Simulation summary

When the complex of two manganese atoms replacing two ruthenium atoms in hexagonal Ru in #194 (96-site supercell, 5.05 Å apart, on lattice sites 5.06 Å apart, sharing 1 host neighbour, antiparallel moments) is calculated with r2SCAN (remark: not checked against measurements; the functionals find different magnetic states; this functional magnetizes the host in some of these cells, perhaps spuriously), the energy of another magnetic state above this one, with parallel moments is 0.081 eV.